hybrid DFT (HSE06) predicts that a magnesium-on-strontium antisite (MgSr) in tetragonal strontium magnesium tungstate has a transition level ε(+2/0) measured from the VBM of 0.92 eV and a transition level ε(+2/0) measured down from the CBM of 3.53 eV.

DFT (r2SCAN) gives a dilute Si solute in Fe2MnAl (space group I4mm) (remark: it replaces Al) an E_sol at the solubility limit of 0.26 eV and a change in volume on solute incorporation of -3.6 Å³ per solute atom.